DFT results

amorphous Ga$_{2}$O$_{3}$ (a-Ga$_{2}$O$_{3}$), O atom (bonded to 3 Ga; 2.59 Å from the defect) (the higher in coupling of 2 such) at an O vacancy holding one H (charge -1; as H on metal; the missing O was bonded to 3 Ga; nearest metals Ga at 1.9 Å, Ga at 2.0 Å, Ga at 2.2 Å, Ga at 3.0 Å and Ga at 3.2 Å)
functional: HSE06 on r²SCAN geometries
remark: such values missed their lab check; a learned potential made the glass; metals trap two of the electrons
¹⁷O quadrupole coupling constant (C_Q): 5.63 MHz

hydroxylated α-cristobalite SiO$_{2}$(101) (single silanols, 4.9 OH/nm²), reaction O-H* + SiMe2Cl2 → O-SiMe2Cl* + HCl (first ligand exchange), periodic cell with a 1.63 nm² cross section
functional: RPBE//r²SCAN+rVV10
remark: not checked against measurements
pre-reaction adsorption energy (negative = energetically favorable): 0.14 eV
energy of reaction ΔE$_{r}$ (reactants and products both separated): -0.01 eV
net energy change from isolated reactants to isolated products at the most favorable site examined: -0.03 eV
reaction energy from isolated reactants to adsorbed products (before desorption): 0.28 eV
desorption energy of the gas-phase product: -0.29 eV

substitutional Au on the Ru site in amorphous Ru$_{72}$B$_{28}$, average over sites
functional: DFT-r2SCAN
remark: a learned potential made the glass
atoms-in-molecules (AIM) charge on Au: -0.42 e
QTAIM atomic volume of Au: 16.5 Å³
magnetic moment of Au: 0 μ_B
nearest-neighbor distance of Au: 2.25 Å

Si3Ge (P-4m2) with Tl on 6.25% of the Ge sites (7.5×10²⁰ cm⁻³), ordered alloy, periodic array of neutral dopants, at the undoped r2SCAN lattice, no spin-orbit coupling
functional: DFT-r2SCAN
remark: not checked against measurements
doping shift ΔE$_{v}$ of the lowest-energy component of the split VB edge: -0.809 eV
spectral weight of the lowest sublevel of the split valence band edge: 11 %
valence band edge shift due to doping (second split component from the bottom): 0.187 eV
share of the valence-band-edge spectral weight in the second-lowest split level: 87 %

amorphous In-Ga-Zn oxide (In:Ga:Zn = 10:1:1), O atom (bonded to 4 In; 3.57 Å from the defect) at an O vacancy (charge +2; the missing O was bonded to 4 In; nearest metals In at 2.2 Å, In at 2.4 Å, In at 2.7 Å, In at 2.8 Å and In at 3.5 Å)
functional: DFT-r2SCAN
remark: not checked against measurements; a learned potential made the glass; without the cell's charged background, about 0.2 eV higher per unit of positive charge; with the core hole its sign may differ
ΔE$_{B}$(O 1s, initial state) with respect to the pristine-film O average: 0.40 eV
initial-state O 1s core-level shift (CLS) from the same atom's binding energy in the pristine structure: 0.13 eV

(10$\bar{1}$0) face of AlN with all outermost Al singly NH$_{2}$-terminated and all outermost N singly H-terminated, reaction N-H* + Ti(NMe2)4 → N-Ti(NMe2)3* + HNMe2 (first ligand exchange), periodic cell with a 0.93 nm² cross section
functional: r²SCAN+rVV10
remark: this method missed its lab check on barriers; other bonds change too; the path ends above the lowest product, and the step's own rise may be far lower
overall barrier for reaction and desorption, taken as the largest uphill energy difference from any earlier to any later state: 1.39 eV

m-ZrO$_{2}$($\bar{1}$11) fluorinated to 18.0 F per nm², reaction Zr* + F* + Hacnac(g) → Zr(acnac)* + HF(g) (acnac = 4-iminopent-2-en-2-olate) at a top Zr atom (originally bonded to 6 F; already out on the surface, 6.4 Å from its lattice site), on a reconstructed surface, cell area 1.33 nm²
functional: RPBE//r²SCAN+rVV10
remark: not checked against measurements; includes a rearrangement of the surface; the surface has many rebuilt forms, and lower ones may exist; the surface is metastable, as it has a lower form
ligand uptake energy (negative = exothermic): 0.60 eV

monoclinic ZrO2 [P21/c], Se on O's site, on the O site with 4 Zr neighbours at a mean 2.21 Å, net spin 1 μB at charge +5 and 0 μB at charge +4
functional: DFT-r2SCAN
remark: it has rearranged away from the named sites; one charge is never the lowest (negative U); an unsure charge correction; one charge would lose its carrier to a band; the host also self-traps holes; such energies were too low in their lab check
vertical photoionisation energy for hole release from charge state +5: 0.46 eV

gas-phase oxidative addition of NH$_{3}$ to Co(CH$_{2}$CHCH$_{2}$)(CO)$_{2}$ to form CoH(CH$_{2}$CHCH$_{2}$)(NH$_{2}$)(CO)$_{2}$
functional: ωB97M-V//ωB97X-D3(BJ)
remark: this method missed its lab check on transition metals' reaction enthalpies; a species has a lower, rearranged form; the path may end in a higher isomer of the product
ΔH$_{r}$(T = 298 K): 94.6 kJ mol⁻¹
ΔG$_{rxn}$ (100 °C, 1 bar): 150.8 kJ mol⁻¹
ΔG$_{rxn}$ (200 °C, 1 bar): 166.0 kJ mol⁻¹
ΔG$_{rxn}$ (300 °C, 1 bar): 180.9 kJ mol⁻¹
ΔG$_{rxn}$ (400 °C, 1 bar): 195.6 kJ mol⁻¹

F monomer on bare InP(110)
functional: transition-state theory on rev-vdW-DF2 with r²SCAN+rVV10's prefactor
remark: the same calculation in r2SCAN+rVV10 missed its lab check on barriers; the prefactor is assumed, and may be tenfold off
Γ$_{hop}$ per path in the easiest direction at 25 °C: 1.2e+09 s⁻¹
Γ$_{hop}$ per path in the easiest direction at 100 °C: 5.8e+09 s⁻¹
Γ$_{hop}$ per path in the easiest direction at 250 °C: 3.5e+10 s⁻¹
Γ$_{hop}$ per path in the easiest direction at 400 °C: 9.5e+10 s⁻¹

a Si vacancy near the interface of Si4O5N2 on Si(001), 1.0 Å into the Si from interface 1, at a site bonded to 1 O + 3 Si, Fermi level at the VBM of Si, against Si
functional: DFT-r2SCAN
remark: one site in one model; a nearby site is lower; a lower state of another sort isn't counted; not checked against measurements
ΔE$_{f}$, charge state -1: 4.01 eV

hydroxylated anatase TiO2(001), with 4.7 terminal OH per nm², O atom (bonded to C and Hf) of intact adsorbed Hf(OMe)4, coverage 0.78 per nm²
functional: r²SCAN+rVV10
remark: the real surface's full reconstruction is left out
bonded O–C distance: 1.40 Å
bonded O–Hf distance: 1.92 Å
perpendicular height above the outermost heavy atom of the adsorbate-free substrate: 2.1 Å

cubic Cu (copper) [Fm$\bar{3}$m], decohesion at a (100) layer of tellurium atoms substituting for copper, 3.92 Te atoms/nm² (1 per 4 primitive surface cells), charge-neutral supercell, cleaved between atomic layers 1.79 Å apart, Te on the relaxed cleavage surface
functional: DFT-r2SCAN
partial charge on tellurium from Bader analysis: -0.28 e
minimum Te-Cu distance: 2.687 Å
vertical position of Te with respect to the outermost host atom (positive outward): 0.91 Å

vacant Ga site near the interface of pseudomorphic Al$_{0.25}$Ga$_{0.75}$N on GaN(0001), 1.6 Å into the GaN from interface 2 (N-face (000$\bar{1}$) GaN against Al$_{0.25}$Ga$_{0.75}$N), site bonded to 4 N
functional: HISS
remark: one site in one model; shallow levels aren't counted; the defect moves or rebonds away from this site; a broken-symmetry spin state
thermodynamically stable charge state for E$_{F}$ at the GaN valence band maximum: 4 e
favored charge state under n-type-limit conditions, E$_{F}$ = E$_{C}$ of GaN: -3 e

amorphous mixed oxide of indium, gallium and zinc in the atomic proportions 4:1:1, Zn atom (neighbours O at 1.88, 2.00 and 2.06 Å; H at 1.62 Å; nearest metal In at 3.02 Å; 1.62 Å from the defect) at an O vacancy holding one H (charge -1; as H on metal; the missing O was bonded to 3 In and 1 Zn; nearest metals In at 1.9 Å, Zn at 2.2 Å, In at 2.3 Å, In at 2.5 Å and Ga at 3.2 Å)
functional: r²SCAN ΔSCF
remark: not checked against measurements; a learned potential made the glass; it may ionize in a larger cell; metals trap two of the electrons, and in HSE06 such forms are almost never as stable as charge +1; without the cell's charged background, about 0.2 eV higher per unit of positive charge
ΔE$_{B}$(Zn 2p) with respect to the pristine-film Zn average: -0.36 eV

Ge(100)-(2×1), with one SH and one H on each dimer, and every SH on the same side of the row, Cl atom (in Cl3Ti; bonded to Ti; accepting an H bond from S; one of 3 alike) of the adsorbed product of the step S-H* + TiCl4 → S-TiCl3* + HCl, coverage 0.78 per nm²
functional: r²SCAN ΔSCF on r²SCAN+rVV10 geometries
remark: not checked against measurements; the product may have lower forms; less sure, as electrons probably drifted into a level that the hole pulls down
Cl 2p3/2 core-level shift (CLS) from the line of Cl bound to Ti in gas-phase TiCl$_{4}$: -1.87 eV
final-state contribution to the Cl 2p3/2 core-level shift relative to Cl bonded to Ti in gas-phase TiCl$_{4}$: -1.67 eV

amorphous GaZnO_x (Ga/Zn = 2/1), O atom (bonded to 3 Ga and 1 Zn; 2.76 Å from the defect) at interstitial H (charge +1; as a hydroxyl; nearest metals Ga at 2.4 Å, Ga at 2.5 Å, Zn at 2.5 Å, Ga at 2.6 Å and Ga at 3.4 Å)
functional: DFT-r2SCAN
remark: not checked against measurements; a learned potential made the glass; includes a lasting rearrangement of the glass; without the cell's charged background, about 0.2 eV higher per unit of positive charge; with the core hole its sign may differ
ΔE$_{B}$(O 1s, initial state) with respect to the pristine-film O average: -0.46 eV
initial-state O 1s core-level shift (CLS) from the same atom's binding energy in the pristine structure: -0.24 eV

amorphous mixed oxide of indium, gallium and zinc in the atomic proportions 2:1:2, Zn atom (neighbours O at 1.89, 2.04 and 2.08 Å; H at 1.64 Å; nearest metal In at 2.79 Å; 1.64 Å from the defect) at interstitial H (charge -1; as H on metal; nearest metals Zn at 1.6 Å, In at 2.1 Å, In at 2.6 Å, In at 3.0 Å and In at 3.4 Å)
functional: LAK on r²SCAN geometries
remark: such values missed their lab check; a learned potential made the glass; usually not the lowest form at this charge
C_Q(⁶⁷Zn): -21.4 MHz
electric field gradient asymmetry parameter: 0.50

B-niobium pentoxide, Ir substitutional on Nb
functional: r²SCAN with HSE06 band edges
remark: spin-orbit coupling matters here, and is left out; less sure for a partly filled d or f shell; a charge may not be stable; the host's gap is unsure
trap level E$_{t}$ − E$_{v}$ (+3/+2): 1.01 eV
trap depth E$_{c}$ − E$_{t}$ (+3/+2): 3.05 eV
trap level E$_{t}$ − E$_{v}$ (+2/+1): 1.18 eV
trap depth E$_{c}$ − E$_{t}$ (+2/+1): 2.88 eV
trap level E$_{t}$ − E$_{v}$ (0/-1): 2.36 eV
trap depth E$_{c}$ − E$_{t}$ (0/-1): 1.70 eV

SiH$_{2}$I$_{2}$ on Co/Si-terminated CoSi(100) with 1.3 iPr-amd nm⁻² preadsorbed, 1.56 nm² cell, iPr-amd: N,N'-diisopropylacetamidinate
functional: r²SCAN+rVV10//rev-vdW-DF2
remark: the same calculation in rev-vdW-DF2 missed its lab check on clean surfaces; an adsorbate has partly split; an adsorbed state may be short-lived; it may split as it lands; the slab's lower magnetic state isn't used; the clean surface's cell may differ in width
ΔΔE_ads vs. clean surface (positive = weaker binding): 0.35 eV

rutile TiO$_{2}$ supercell (24 formula units) containing 1 oxygen vacancy and 2 In substituting for Ti, most stable of the configurations tested, unstressed P1 structure, axes as in ideal rutile with a ≤ b
functional: DFT-PBEsol
remark: the same calculation in r2SCAN+rVV10 missed its lab check; the rutile cell can't hold a distortion that may lower it; the cell is polar, so this may be a frozen ferroelectric's response; undoped rutile TiO2 comes out much too soft
soft-mode frequency ω$_{s}$ in the a direction: 29 cm⁻¹
b-axis soft-mode frequency: 29 cm⁻¹
soft-mode frequency ω$_{s}$ in the c direction: 29 cm⁻¹
soft-mode fraction of the ionic dielectric tensor component ε$_{ion}$,aa: 0.41
fractional soft-mode contribution to ε$_{ion}$ along b: 0.36
soft-mode fraction of the ionic dielectric tensor component ε$_{ion}$,cc: 0.55

cubic Co (cobalt) [Fm$\bar{3}$m], tensile loading in the [111] direction, uniaxial stress state
functional: DFT-PBEsol
spacing of the Co-Co neighbours stretched most by the load at 0% strain in tension: 2.452 Å
spacing of the Co-Co neighbours stretched most by the load at 1% strain in tension: 2.467 Å
spacing of the Co-Co neighbours stretched most by the load at 2.5% strain in tension: 2.489 Å
spacing of the Co-Co neighbours stretched most by the load at 5% strain in tension: 2.528 Å
spacing of the Co-Co neighbours stretched most by the load at 7.5% strain in tension: 2.566 Å
spacing of the Co-Co neighbours stretched most by the load at 10% strain in tension: 2.606 Å

bare C54-TiSi2(001), S atom (bonded to C, and to Si and Ti of the surface) of intact adsorbed COS, coverage 0.64 per nm²
functional: r²SCAN on r²SCAN+rVV10 geometries
remark: the thin slab distorts; the surface is metastable, as it has a lower form; partly dissociated, with a bond stretched by over 18%
ground-state partial charge on S from Bader analysis: -0.74 e
Bader atomic charge q(S) in the core-hole final state, hole charge counted: -0.55 e
change in adsorbate Bader electron population from the ground state to the core-hole state (overestimates electron transfer): 0.70

hexagonal Ti$_{3}$SiC$_{2}$ (titanium silicon carbide) [P6$_{3}$/mmc], Zr substitutional on Ti, most favorable crystallographically distinct site
functional: DFT-r2SCAN
remark: not checked against measurements
solution energy of Zr relative to bulk Zr and bulk Ti: 0.37 eV